PET-OMat-S (machine-learned potential) gives ordered CdS₀.₅Te₀.₅ (#115) (ε_biax = +1% in the (110) plane) a lowest q = 0 optical phonon frequency ν_opt (minus sign if imaginary) of 41.89 cm-1.
DFT-r2SCAN gives SrZn₂Ge₂ (#139) (+2% (001) biaxial strain, out-of-plane dimension fixed) a N(E) within ~0.2 eV of EF of 0.179 states/eV per atom, a ΔE vs. the undeformed cell of 6.879 meV/atom and a half-trace of the in-plane stress tensor (compression negative) of 2.670 GPa.
GW (G0W0 from LDA) predicts that ordered K₀.₅Na₀.₅HS (#6) (ε_biax = -0.5% in the (001) plane) has a calculated smallest direct gap of 4.936 eV.
DFT-PBE predicts that PdNi (#166) (+1.5% (0001) biaxial strain, out-of-plane dimension fixed) has a D(EF) of 1.658 states/eV per atom, an average band velocity magnitude at EF of 2.795 10⁵ m/s, a spin polarization near the Fermi level of -82.63 %, a largest atomic spin magnetic moment of 0.871 μB, a ΔE vs. the undeformed cell of 7.272 meV/atom and a half-trace of the in-plane stress tensor (compression negative) of 5.565 GPa.
DFT (LDA) gives CdZrCSe (#156) (uniaxial strain ∥ [0001]: +2%) an atomic volume of 21.5 Å3/atom.
DFT-PBEsol gives La₂ScYO₆ (#14) a VRH shear modulus G of 70.61 GPa and a polycrystalline Young's modulus (Hill) of 184.0 GPa.
PET-OMat-S (machine-learned potential) predicts that LiIrAu (#74) (uniaxial strain ∥ [100]: -3.6%) has a ΔE vs. the undeformed cell of 23.51 meV/atom and a uniaxial stress σ (positive in tension) of -12.45 GPa.
MACE-MPA-0 (machine-learned potential) gives rutile-type MnF₂ (remark: not the ground state; without LO-TO splitting) a top zone-centre optical mode of 364 cm-1. As measured, it has a highest zone-centre phonon of 476 cm⁻¹ (rutile, single crystal, 298 K, B2g, highest Raman-active mode; infrared modes not listed, Raman scattering).